First-principles data

With DFT-HSE06, we obtain for Pt$_{2}$Ru$_{5}$ (Immm) a density of states N(E) averaged over approximately E$_{F}$ ± 0.2 eV of 0.802 states/eV per atom.
Calculations on a film with its surfaces parallel to the (101) planes of Ga$_{2}$ZrSc$_{2}$ (slab thickness of about 12 Å, indexed in the ordered cell, Ga atoms nearest the surface replaced with In) with HISS yield a theoretical VBM–CBM gap of 0.00 eV.
Experiment gives CdO (Fm-3m) a mean surface energy of 0.5 J/m² (rough surface enthalpy from heat of dissolution of powder, heat of solution calorimetry). With DFT-PBEsol, we obtain for the CdO(100) surface (I4/mcm) (thickness t = 7.6 Å) a surface formation energy of 0.57 J m-2.
With MS1, we obtain for the (100) surface of BaMg3Ga2 (C2/m) (7.7 Å film) (remark: doubtful: it includes the strain energy of another functional's geometry) a surface formation energy of 0.67 J m-2.
With r2SCAN+rVV10, we obtain for the (110) surface of TiNi2Cu (P4/mmm) (8.6 Å film) a density of states N(E) averaged over approximately E$_{F}$ ± 0.2 eV of 0.484 states/eV per atom.
With r2SCAN+D3(BJ), we obtain for the (10-11) surface of Li4BaBi2 (R-3m) (12.4 Å film) an electron affinity (EA) of 2.11 eV.
With DFT-PBEsol, we obtain for a neutral Y interstitial (Y$_{i}$) in Tl$_{2}$YRbCl$_{6}$ (R3) (cell size N$_{atoms}$ = 30) a largest displacement of a host atom of 2.273 angstrom.
Calculations on FeMnTa$_{2}$ (Fm$\bar{3}$m) with DFT-r2SCAN yield a magnetization M of 0.26 μB/atom.
With TM, we obtain for the (110) surface of IrNi5Zn4 (P4/mmm) (7.4 Å film) a work function of 4.78 eV.
With HSE03, we obtain for NbRb$_{2}$Cl$_{6}$ (Fm$\bar{3}$m) (remark: doubtful: the average over energy may be far from the value at the Fermi level itself, and can even change the other way) a density of states N(E) averaged over approximately E$_{F}$ ± 0.4 eV of 0.813 states/eV per atom.
Calculations on AuLaSi (Cmcm) with DFT-r2SCAN yield a density of states N(E) averaged over approximately E$_{F}$ ± 0.4 eV of 0.480 states/eV per atom, a modulus of rigidity (Hill average) of 45.71 GPa, a Young's modulus (Voigt–Reuss–Hill average) of 118.1 GPa, a Poisson's ratio (Voigt–Reuss–Hill average) of 0.292, a polycrystalline P-wave velocity of 4.255 km s⁻¹ and a transverse wave speed c$_{T}$ in a polycrystalline solid of 2.305 km s⁻¹.
Calculations on P at the S position (P$_{S}$) (site 4 of 4) in CoZr$_{2}$S$_{4}$ (Cm) (5% P-doped) with DFT-r2SCAN yield a unit-cell edge length a of 13.34 angstrom, a lattice parameter b of 3.673 angstrom, a c of 6.332 angstrom, an average distance from the dopant site to its nearest neighbor of 2.246 angstrom and an atomic volume change ΔΩ/Ω$_{0}$ of 1.417 %.
Calculations on Cd at the Ru position (Cd$_{Ru}$) in rutile-type RuO$_{2}$ (12.5% Cd-doped) with DFT-HSE06 (remark: doubtful: the average over energy may be far from the value at the Fermi level itself, and can even change the other way) yield a density of states N(E) averaged over approximately E$_{F}$ ± 0.4 eV of 0.296 states/eV per atom.
Calculations on Nb2Cr3Mo (R-3m) with DFT-HSE06 yield a density of states N(E) averaged over approximately E$_{F}$ ± 0.4 eV of 0.676 states/eV per atom and a ΔE$_{mix}$ vs. Fd$\bar{3}$m NbCr$_{2}$ and Fd$\bar{3}$m NbMo$_{2}$ of 24.47 meV per atom.
With rMS-RPBEl, we obtain for a (0001) film of CoPd (about 8 Å thick ({111} on the underlying cubic axes)) a work function of 4.75 eV.
With DFT-PBEsol, we obtain for the IrLaO$_{4}$(001) surface (P2$_{1}$/c) (thickness t = 11.1 Å) a density of states N(E) averaged over approximately E$_{F}$ ± 0.2 eV of 0.543 states/eV per atom.
Calculations on a neutral F vacancy (2-fold site) in Rb2KPdF6 (I4/m) (30-atom cell) with optB88-vdW yield a density of states N(E) averaged over approximately E$_{F}$ ± 0.4 eV of 0.268 states/eV per atom.
With rev-vdW-DF2, we obtain for Sn$_{2}$In$_{3}$RhSr$_{3}$ (P31m) (remark: doubtful: the average over energy may be far from the value at the Fermi level itself, and can even change the other way) a density of states N(E) averaged over approximately E$_{F}$ ± 0.4 eV of 0.539 states/eV per atom.
With DFT (LDA), we obtain for enargite-type Cu$_{3}$SbS$_{4}$ a density of states N(E) averaged over approximately E$_{F}$ ± 0.4 eV of 0.274 states/eV per atom.
With DFT-r2SCAN, we obtain for N substituting for O (site 2 of 2) in a sheet of ScOI (1 in 8) a theoretical largest energy gap near the Fermi level of 2.585 eV and a theoretical energy gap between occupied and unoccupied states of 0.000 eV.
With DFT-PBEsol, we obtain for Ta2Ru5Al3 (P-1) a density of states N(E) averaged over approximately E$_{F}$ ± 0.4 eV of 0.396 states/eV per atom.
Calculations on a neutral Sb vacancy in In3As2Sb (P63mc) (36-atom cell) with BEEF-vdW (remark: doubtful: the moment doesn't fit the electron count, so bands are partly filled on this k-mesh) yield a total magnetic moment per cell of 0.749 Bohr magnetons and a maximum site-projected spin moment of 0.069 Bohr magnetons.
Calculations on Zn substituting for Li in LiNb3O8 (P21/m) (1 in 4) with r2SCAN+D3(BJ)-ATM yield a substitutional energy of 2.49 eV.
With DFT-r2SCAN, we obtain for the (001) surface of Sc3BiTe2 (I4/mmm) (8.8 Å film) an avg. NN distance r$_{NN}$ of 2.885 angstrom, a geometric slab thickness excluding atomic radii of 6.329 angstrom and a shortest interatomic distance d$_{min}$ of 2.790 angstrom.
Calculations on the Ir$_{2}$HfSc(110) surface (P4/mmm) (thickness t = 4.4 Å) with optB88-vdW yield a theoretical VBM–CBM gap of 0.00 eV.
Calculations on the Bi$_{2}$PtSe(11$\bar{2}$0) surface (R$\bar{3}$m) (thickness t = 5.9 Å) with HISS (remark: doubtful: it includes the strain energy of another functional's geometry) yield a surface formation energy of 0.57 J m-2.
Calculations on the AlIn$_{2}$La$_{6}$(10$\bar{1}$0) surface (P$\bar{6}$2m) (thickness t = 7.3 Å) with HSE12s yield a work function of 3.00 eV.
With PET-OMat-S (machine-learned potential), we obtain for Cu at the Pd position (Cu$_{Pd}$) (13-fold site) in Pd$_{3}$Ge (I4/mcm) (site fraction 1/24) a substitutional energy of 0.48 eV.
With vdW-DF-cx, we obtain for the (001) surface of Na2Cu2ZrS4 (C2/m) (13.0 Å film) an ionisation energy of 2.84 eV.
Calculations on a neutral Zr-on-Mg antisite defect (Zr$_{Mg}$) in ZrMgLi$_{2}$Se$_{4}$ (P2/m) (cell size N$_{atoms}$ = 32) with DFT-r2SCAN yield a mean outward relaxation of the nearest neighbours around the defect of -0.017 angstrom and a largest displacement of a host atom of 0.118 angstrom.
Calculations on the Al$_{3}$Cu$_{4}$Ir$_{3}$(100) surface (P2/m) (thickness t = 22.5 Å) with DFT-HSE06 (remark: doubtful: it includes the strain energy of another functional's geometry) yield a surface formation energy of 1.89 J m-2.
Calculations on the AuPtScMg(110) surface (F$\bar{4}$3m) (thickness t = 11.5 Å) with r2SCAN+SOC yield a density of states N(E) averaged over approximately E$_{F}$ ± 0.2 eV of 0.522 states/eV per atom.